DFT results

Crystal & Space group & Method & Optical absorption per unit volume of a small spherical particle in water between 400 and 700 nm [μm²/μm³] & Optical absorption per unit volume of a small spherical particle in water between 700 and 1350 nm [μm²/μm³] \\
\hline
Ni$_7$SbP$_2$ & I4/mmm & r2SCAN meta-GGA & 20 & 6.3 \\
AcIrBeN & P4/nmm & r2SCAN meta-GGA & 30 & 4.7 \\
Nb2Ni3B2 & Cmmm & r2SCAN meta-GGA & 12 & 3.7 \\
Zr2PdPt & Amm2 & r2SCAN meta-GGA & 16 & 5.0 \\
Ca$_3$Rh$_2$P$_3$ & Cmcm & r2SCAN meta-GGA & 18 & 7.4 \\
Ir$_6$GaAl$_5$ & Cmmm & r2SCAN meta-GGA & 15 & 6.4 \\
Y$_3$Au$_2$Al$_7$ & R-3m & r2SCAN meta-GGA & 12 & 3.9 \\
NiCuIn$_3$ & Imma & r2SCAN meta-GGA & 14 & 4.2 \\
CaPt$_6$Ga$_{12}$ & R-3m & r2SCAN meta-GGA & 11 & 3.3 \\
Ti6Ni7Al16 & Fm-3m & r2SCAN meta-GGA & 14 & 4.2 \\
HfAu3Al & Pm-3m & r2SCAN meta-GGA & 24 & 3.9 \\
MnCo & Imma & r2SCAN meta-GGA & 13 & 7.0 \\
PdRh$_5$Te$_8$ & F-43m & r2SCAN meta-GGA & 15 & 6.7 \\
Y$_3$ZrIr$_8$ & R3m & r2SCAN meta-GGA & 9.4 & 3.2 \\
Ni$_4$Zn$_5$Ga & C2/m & r2SCAN meta-GGA & 23 & 4.8 \\
TaNb$_3$W$_2$Mo$_6$ & Immm & r2SCAN meta-GGA & 11 & 3.8 \\
ZrAlSb$_2$ & Amm2 & r2SCAN meta-GGA & 10 & 5.9 \\
ScNb5Mo6 & Immm & r2SCAN meta-GGA & 13 & 3.5 \\
Hf$_4$CuSi$_4$ & C2/m & r2SCAN meta-GGA & 13 & 4.6 \\
La$_2$Cu$_4$InGa$_3$ & P-4m2 & r2SCAN meta-GGA & 23 & 5.8 \\
Na$_6$Au$_2$Ga & R-3m & r2SCAN meta-GGA & 30 & 9.9 \\
Ag$_3$GeF$_6$ & Pnnm & r2SCAN meta-GGA & 8.6 & 8.4 \\
NbRh$_6$Ga$_5$ & Immm & r2SCAN meta-GGA & 11 & 4.7 \\
BaAg2InGe & Imm2 & r2SCAN meta-GGA & 16 & 6.1 \\
Pt$_3$Zn$_2$Ga & Cmmm & r2SCAN meta-GGA & 20 & 6.0 \\
Mg4AuIn2 & I4/mmm & r2SCAN meta-GGA & 9.9 & 2.2 \\
BaPdCuSn2 & P4/nmm & r2SCAN meta-GGA & 30 & 5.8 \\
RhIr$_5$Al$_6$ & Cmmm & r2SCAN meta-GGA & 16 & 6.5 \\
Y2Au3Zn6 & P-62m & r2SCAN meta-GGA & 20 & 3.2 \\
MgAu$_4$Al$_3$ & I4/mmm & r2SCAN meta-GGA & 7.7 & 2.0 \\
ZrFeCo & Imma & r2SCAN meta-GGA & 12 & 3.6 \\
Hf$_3$Ni$_8$Cu & R3m & r2SCAN meta-GGA & 14 & 3.2 \\